According to PBEsol, SnSiO4 (Cmmm) (-4.5% biaxial strain in the (100) plane) has a calculated band gap of 2.76 eV.